## zinc-blende ZnS(110), with one H2S for each top Zn, a third of them split into SH and H, surface Zn atom (bonded to 4 S; 3.9 Å below the surface's top heavy atom; one of 3 alike)
r²SCAN ΔSCF on r²SCAN+rVV10 geometries results
remark: its lab check passed, but had no case like this; the surface is metastable, as it has a lower form
core-level Zn 2p3/2 binding-energy shift (relative to the substrate's own line): -0.08 eV
initial-state part of the Zn 2p3/2 shift (relative to the substrate's own line): -0.14 eV
final-state (screening) part of the Zn 2p3/2 shift (relative to the substrate's own line): 0.06 eV

## gaseous ScCp2, name: bis(cyclopentadienyl)scandium
binary-encounter-Bethe (BEB) theory on Hartree-Fock orbitals with an ωB97M-V threshold results
remark: not checked against measurements; Hartree-Fock's electronic state may differ from DFT's
total electron-impact ionization cross section at 50 eV: 24.8 Å²
total electron-impact ionization cross section at 70 eV: 26.0 Å²
total electron-impact ionization cross section at 100 eV: 25.2 Å²
total electron-impact ionization cross section at 200 eV: 19.9 Å²
total electron-impact ionization cross section at 500 eV: 11.6 Å²
total electron-impact ionization cross section at 1000 eV: 7.03 Å²

## In-Ga-Zn oxide (amorphous, 2:1:1 metal atomic ratio), O atom (bonded to 2 In and 2 Zn; 3.42 Å from the defect) at interstitial H (charge -1; as a hydroxyl; nearest metals Zn at 2.5 Å, Ga at 2.8 Å, In at 2.8 Å, In at 3.0 Å and In at 3.0 Å)
r2SCAN results
remark: not checked against measurements; a learned potential made the glass; it may ionize in a larger cell; metals trap two of the electrons, and in HSE06 such forms are almost never as stable as charge +1; without the cell's charged background, about 0.2 eV higher per unit of positive charge; with the core hole its sign may differ
initial-state O 1s binding-energy shift (relative to its element's mean in the defect-free film): -0.47 eV
initial-state O 1s binding-energy shift (relative to the same atom without the defect): -0.58 eV

## gas-phase dissociative electron attachment e⁻ + SnH(NMe2) → SnH + NMe2⁻
ωB97M-V//ωB97X-D3(BJ) results
remark: not checked against measurements
thermochemical threshold energy at 0 K: 2.18 eV

## adsorbed SiClF3 on Co/Si-terminated CoSi(100)
rev-vdW-DF2 results
zero-point energy change on adsorption: 0.02 eV
net Bader charge on the adsorbate: -0.03 e
work function change on adsorption (one adsorbate per 1.17 nm²): -0.24 eV
highest harmonic wavenumber of the adsorbate: 972 cm-1

## an isolated pair of neutral Rh and Ir atoms, lowest electronic state found, classical scattering by the repulsive part of the potential, by centre-of-mass energy
scalar-relativistic ωB97M-V results
remark: not checked against measurements
momentum-transfer cross section (at 100 eV): 4.90 Å²
momentum-transfer cross section (at 300 eV): 3.34 Å²
momentum-transfer cross section (at 1000 eV): 2.01 Å²
momentum-transfer cross section (at 3000 eV): 1.14 Å²

## α-cristobalite SiO2(101) with 4.9 single silanols per nm², C atom (in C8H12HfNO2; bonded to H and 2 O) of the adsorbed product of the step O-Hf(C5H5)(NMe2)2* + HCOOH → O-Hf(C5H5)(NMe2)(O2CH)* + HNMe2 (earlier: HfCp(NMe2)3 binds at O-H and loses NMe2 as HNMe2), coverage 0.61 per nm²
PBEsol ΔSCF on r²SCAN+rVV10 geometries results
remark: not checked against measurements; the product may have lower forms; less sure, as electrons probably drifted into a level that the hole pulls down
core-level C 1s binding-energy shift (relative to C bonded to H and 2 O in gaseous HCOOH): -1.54 eV

## reactant-side complex (gas-phase ligand exchange, AlF3 + SiH3N(CH3)2 → Al(N(CH3)2)F2 + SiH3F), calculated as a singlet
ωB97X-D3(BJ) results
Si-F distance (bond that the reaction forms): 3.31 Å
Si-F Mayer bond order (bond that the reaction forms): 0.00

## short-circuited TiN(111)/Pca2_1-Hf0.5Zr0.5O2(001)/TiN(111) heterostructure with each electrode terminated by its Ti plane, 8 cation planes thick, ordered alloy, rock-salt TiN strained to fit the film, abrupt single-domain model, polarization counted from cubic fluorite, with 1/6 O added for each outermost cation at its top interface, polarized toward the top interface, at the interface that the polarization points toward
r²SCAN+rVV10 results
remark: not checked against measurements; the film reconstructed here
areal density of contacts from the film's O to the electrode's Ti: 26.5 per nm²
shortest length of contacts from the film's O to the electrode's Ti: 2.04 Å
mean length of contacts from the film's O to the electrode's Ti: 2.17 Å
areal density of contacts from the film's Zr to the electrode's Ti: 12.6 per nm²
shortest length of contacts from the film's Zr to the electrode's Ti: 2.89 Å
mean length of contacts from the film's Zr to the electrode's Ti: 3.41 Å

## RuAl in #221, S trapped at a vacancy of Ru, S coordinated by 7 Ru and 4 Al, one Al displaced from its site onto the Ru sublattice, vacancy formation energy included, S from H2S with H2 as by-product, removed Ru referenced to elemental Ru
RPBE on rescaled r²SCAN geometries results
remark: not checked against measurements
solution energy (without zero-point energy): 1.85 eV
solution energy (with zero-point energy from r2SCAN): 1.77 eV

## the reaction Ti(NH)I3* → TiI3* + NH* on N/Ti-terminated TiN(100)
r²SCAN+rVV10//rev-vdW-DF2 results
remark: the same calculation in rev-vdW-DF2 missed its lab check
activation barrier from the adsorbed reactant: 2.77 eV

## amorphous In-Ga-Zn oxide (In:Ga:Zn = 1:3:6), H atom (neighbours Zn at 1.67 Å (which has 3 O), In at 1.91 Å (5 O); nearest O at 2.54 and 2.81 Å) at interstitial H (charge -1; as H on metal; nearest metals Zn at 1.7 Å, In at 1.9 Å, Zn at 2.8 Å, Zn at 2.9 Å and Zn at 3.2 Å)
LAK on r²SCAN geometries results
remark: such values missed their lab check, which had only other elements; a learned potential made the glass; usually not the lowest form at this charge
quadrupole coupling C_Q of ²H: 0.067 MHz
field-gradient asymmetry η: 0.23